{"formula": "YFe2BSi", "sg": "I4mm", "case": "(100) surface, 5.6 Å film", "xc": "HISS", "remark": "doubtful", "degree of spin polarisation around EF [%]": 16.77}
{"formula": "V6W5Mo", "sg": "Immm", "case": "(001) surface, 6.4 Å film", "xc": "HSE06", "work function [eV]": 5.0}
{"formula": "CdSn5Se6", "sg": "C2/m", "case": "(010) surface, 18.8 Å film", "xc": "TM", "ionization energy [eV]": 4.4}
{"formula": "Ta3W3Mo", "sg": "Cm", "case": "Bi_W (site 1 of 3), 1 in 12", "xc": "r2SCAN+SOC", "density of electronic states g(E) within roughly 0.4 eV on either side of the Fermi level [states/eV per atom]": 0.638}
{"formula": "CrSbS3", "sg": "Pnma", "case": "(001) surface, 12.5 Å film", "xc": "HSE06", "electron affinity χ [eV]": 4.1}
{"formula": "Li2S", "sg": "P63/mmc", "case": "(11-20) surface, 5.8 Å film", "xc": "PBEsol", "electron affinity χ [eV]": 2.0}
{"formula": "CsK2InF4", "sg": "Cm", "xc": "r²SCAN", "ρ_calc [g/cm³]": 3.662, "average nearest-neighbor distance [Å]": 2.458, "a-axis length [Å]": 7.861, "lattice constant b [Å]": 7.871, "cell parameter along the c axis [Å]": 5.893, "lattice angle β of the conventional cell [deg]": 91.53}
{"formula": "HfRuPdGa", "sg": "I-4m2", "case": "(100) surface, 6.3 Å film", "xc": "PBEsol", "work function [eV]": 4.3}
{"formula": "YbAuIn2", "sg": "Cmcm", "case": "(001) surface, 15.0 Å film", "xc": "HSE06", "remark": "doubtful: it includes the strain energy of another functional's geometry", "E_surf [J/m^2]": 1.0}
{"formula": "Ti2V2Ir", "sg": "I4/mmm", "case": "(110) surface, 6.4 Å film", "xc": "r²SCAN", "work function [eV]": 4.5}
{"formula": "Mg2Co3Ga", "sg": "R-3m", "case": "neutral Ga_Co, 24-atom cell", "xc": "r²SCAN", "density of electronic states g(E) within roughly 0.4 eV on either side of the Fermi level [states/eV per atom]": 0.433, "degree of spin polarisation around EF [%]": -19.10, "total spin moment per cell [μ_B]": 15.86, "maximum spin magnetic moment on a single atom [μ_B]": 1.703}
{"formula": "ordered Mg0.125Cd0.875O", "sg": "P3m1", "case": "Au_Cd (site 2 of 3), 1 in 21", "xc": "r²SCAN", "a-axis length [Å]": 7.152, "cell parameter along the c axis [Å]": 5.551, "⟨dNN⟩ (dopant site, 4-fold coordination) [Å]": 2.353, "relative change in volume per atom [%]": -0.296}
{"formula": "V9Mo2", "sg": "C2/m", "case": "Zr_V (site 3 of 5), 5.56% Zr", "xc": "r²SCAN", "a-axis length [Å]": 12.42, "lattice constant b [Å]": 4.369, "cell parameter along the c axis [Å]": 6.525, "⟨dNN⟩ (dopant site, 14-fold coordination) [Å]": 2.869, "relative change in volume per atom [%]": 2.909}
{"formula": "Ca6Pd5Ag", "sg": "Cmmm", "case": "neutral Ca_Pd (site 3 of 3), 36-atom cell", "xc": "HSE06", "density of electronic states g(E) within roughly 0.4 eV on either side of the Fermi level [states/eV per atom]": 0.300}
{"formula": "VNiGe", "sg": "Pnma", "case": "(110) surface, 9.3 Å film", "xc": "PBEsol", "work function [eV]": 4.4}
{"formula": "Ni8Zr5Ti3", "sg": "I4/mmm", "xc": "SevenNet-l3i5 (machine-learned potential)", "cell volume per atom [Å³/atom]": 16}